Calculated properties

When monoclinic Ni$_{2}$GaGe in P2$_{1}$ is calculated with r2SCAN, the elastic shear modulus is 54 GPa and the E is 146 GPa.